{"compound": "RbKAuAs", "space_group": "Ama2, orthorhombic", "system": "Cd substitutional on Au, 1 in every 8 substituted", "method": "DFT (PBEsol)", "remark": "doubtful", "total magnetization of the cell [μB]": 0.250, "largest on-site spin moment [μB]": 0.011}